HSE06-D3(BJ)//r2SCAN+rVV10 gives the reaction O-Zr(C5H5)(NMe2)2* + H → O-Zr(C5H5)(NMe2)* + HNMe2 (ligand's removal by a hydrogen atom; following O-H* + ZrCp(NMe2)3 → O-Zr(C5H5)(NMe2)2* + HNMe2; the grafted Zr is bonded to one O of the surface) on hydroxylated (101) surface of α-cristobalite SiO₂, 4.9 OH nm⁻², all single silanols (1.63 nm² supercell) (remark: not checked against measurements) a transition-state energy (relative to the separated reactants) of -0.34 eV.
rev-vdW-DF2//r2SCAN+rVV10 gives the reaction Hf(NMe2)4 → Hf(NMe2)3* + NMe2* (Hf(NMe2)4 = tetrakis(dimethylamido)hafnium) at a full inhibitor layer of benzaldehyde (bound by benzaldehyde → C7H5O* + ½ H2; 2.5 per nm²), less one molecule per cell, on bare Ru(0001) (1.57 nm² cell) (remark: not checked against measurements; the inhibitors move aside, over an unknown barrier) a transition-state energy (relative to the separated reactants) of 0.74 eV, an activation barrier (from the adsorbed state) of 1.44 eV, a shift of the transition-state energy by the inhibitor (inhibited less uninhibited surface, each at its best site) of 3.30 eV and a reaction energy (from the separated reactants to the adsorbed products) of -1.33 eV.
rev-vdW-DF2//r2SCAN+rVV10 predicts that the reaction [C2H2N3]* + MoCl5 → Cl* + [C2H2N3]MoCl4 at a full inhibitor layer of 1,2,4-triazole (bound by triazole + NH2* → C2H2N3* + NH3; 3.4 per nm²), less one molecule per cell, on amorphous Si3N4 with 4.3 NH2 and 4.3 NH per nm² (1.16 nm² cell) (remark: not checked against measurements; its edge-sharing tetrahedra may be unusually reactive; one patch of a glass that a learned potential made; the slab has a lower form) has a transition-state energy (relative to the separated reactants) of 0.43 eV, an activation barrier (from the adsorbed state) of 1.90 eV, a reaction energy (from the separated reactants to the adsorbed products) of -0.43 eV and a reaction energy (from the separated reactants to the separated products) of 0.22 eV.
optB88-vdW//r2SCAN+rVV10 predicts that the reaction [C4H9S]* + Hf(NMe2)4 → NMe2* + [C4H9S]Hf(NMe2)3 (Hf(NMe2)4 = tetrakis(dimethylamido)hafnium) at a full inhibitor layer of butanethiol (bound by BuSH + OH* → C4H9S* + H2O; 3.3 per nm²), less one molecule per cell, on amorphous HfO₂ film surface with an areal OH density of 6.7/nm² (surface cell area 1.19 nm²) (remark: not checked against measurements; from a constrained structure, not a true saddle; one patch of a glass that a learned potential made; the products lie above the transition state; the top may be a constrained point on the way into the layer) has a transition-state energy (relative to the separated reactants) of -0.53 eV.
rev-vdW-DF2//r2SCAN+rVV10 predicts that the reaction W(CO)6 → W(CO)5* + CO at a full inhibitor layer of aniline (bound by aniline + OH* → C6H6N* + H2O; 4.5 per nm²), less one molecule per cell, on amorphous Al2O3 with 7.2 OH per nm² (1.11 nm² cell) (remark: not checked against measurements; from a constrained structure, not a true saddle; one patch of a glass that a learned potential made; the slab has a lower form) has a transition-state energy (relative to the separated reactants) of 2.48 eV, an activation barrier (from the adsorbed state) of 2.90 eV and a shift of the transition-state energy by the inhibitor (inhibited less uninhibited surface, each at its best site) of 1.79 eV.
rev-vdW-DF2//r2SCAN+rVV10 gives the reaction [C4H11O3P]* + Ru(tmm)(CO)3 → [C4H11O3P]Ru(tmm)(CO)2* + CO (Ru(tmm)(CO)3 = tricarbonyl(trimethylenemethane)ruthenium) at a full inhibitor layer of butylphosphonic acid (bound by BuPO3H2 → PC4H10O3* + ½ H2; 5.4 per nm²), less one molecule per cell, on bare W(110) slab (surface cell area 1.48 nm²) (remark: not checked against measurements; a structure isn't fully relaxed; from a constrained structure, not a true saddle; the reference layer relaxed to a lower form) a transition-state energy (relative to the separated reactants) of 3.87 eV and an activation barrier (from the adsorbed state) of 4.22 eV.
r2SCAN+rVV10 gives the reaction Ru(EtCp)2 → C14H17Ru* + H* (by C-H scission, on the surface's metal atoms; Ru(EtCp)2 = bis(ethylcyclopentadienyl)ruthenium) at a full inhibitor layer of bis(dimethylamino)dimethylsilane (bound by SiMe2(NMe2)2 → SiC4H12N* + C2H6N*; 1.1 per nm²) on pristine TiN(100) (surface cell area 1.78 nm²) (remark: not checked against measurements; from a constrained structure, not a true saddle) a transition-state energy (relative to the separated reactants) of 0.90 eV, an activation barrier (from the adsorbed state) of 1.68 eV and a shift of the transition-state energy by the inhibitor (inhibited less uninhibited surface, each at its best site) of 0.58 eV.